According to DFT (r2SCAN), NbRh2Al (P4/mmm) has a density of states within about 0.4 eV of the Fermi energy of 0.509 states/eV per atom. At the rMGGAC level, a neutral sulfur-on-selenium antisite in rhombohedral Bi4SeS2 (R-3m, no. 166) (supercell size: 28 atoms) shows a density of states within about 0.4 eV of the Fermi energy of 0.158 states/eV per atom. According to hybrid DFT (HSE06), rhombohedral Ti2GeN (11-20) (R-3m, no. 166) (9.0 Å thick film) has an electron work function of 3.31 eV. According to DFT (PBEsol), Ti substituting for Al in delafossite CuAlO2 (R-3m) (1 in 16) has a ΔE_sub of 1.26 eV. At the vdW-DF level, a neutral missing germanium atom in orthorhombic Sr4Zn3Ge (Pmm2, no. 25) (supercell size: 32 atoms) shows a density of states within about 0.4 eV of the Fermi energy of 0.767 states/eV per atom. At the hybrid DFT (HSE06) level, the (100) surface of SrMgAg (Pnma) (7.7 Å film) shows a theoretical Eg of 0.00 eV. At the EV93 level, triclinic Ca4MnCoTa2O12 (P-1, no. 2) shows a density of states within about 0.4 eV of the Fermi energy of 0.193 states/eV per atom, a spin polarisation near the Fermi level of -32.51 % and a largest atomic spin magnetic moment of 2.915 μB. At the DFT (PBEsol) level, rhombohedral IrCo3Ni (R3m, no. 160) (remark: without LO-TO splitting) shows a top zone-centre optical mode of 281 cm^-1.